DFT results

HSE06 predicts that Ag4Mg5Tl (No. 123) has a calculated electronic band gap of 0.00 eV. PBE0 gives Ca2MgSbBi (No. 36) a calculated electronic band gap of 1.12 eV. HSE12s gives AlCoAg14 (No. 65) a calculated electronic band gap of 0.00 eV. evGW@r²SCAN gives C2N2Se3 (No. 62) a calculated electronic band gap of 4.50 eV. PBEsol+DMFT predicts that BaSrCo4O8 (No. 162) (remark: not the ground state) has a calculated electronic band gap of 2.50 eV. DSH predicts that Rb2Hg3Sn2S8 (P-1) has a calculated electronic band gap of 3.30 eV. When Rb2Hg3Sn2S8 (monoclinic) is measured, the band gap is 2.4 eV. optPBE-vdW gives CsRbLi2Br4 (Imm2) a calculated electronic band gap of 4.29 eV. HISS gives Ta6W5Nb (No. 71) (-1.5% biaxial strain in the (001) plane) a calculated electronic band gap of 0.00 eV. HSEsol predicts that LaAgSeSO8 (P3m1) (-2.4% biaxial strain in the (0001) plane) has a calculated electronic band gap of 4.82 eV. HSE06+D3 gives Nb2Se9 (No. 15) a calculated electronic band gap of 1.60 eV. HSE06+D3(BJ) gives Ti2AsPSe8 (No. 12) (-3.6% biaxial strain in the (001) plane, other dimensions held) a calculated electronic band gap of 0.00 eV. HSE06 gives Si3CSe8 (No. 5) a calculated electronic band gap of 2.53 eV. PBEsol+DMFT gives L21 MnPd2In (+3% biaxial strain in the (001) plane) a calculated electronic band gap of 0.00 eV. r²SCAN0 gives Rb2TiClBr5 (No. 107) (on the lattice of Rb2ZrClBr5) a calculated electronic band gap of 3.77 eV. PBEsol predicts that Ba3Ga4Ge2 (No. 12) (-0.75% biaxial strain in the (001) plane) has a calculated electronic band gap of 0.00 eV. r²SCAN gives HfTiPt3Ni3 (No. 69) (at 6 GPa) a calculated electronic band gap of 0.00 eV.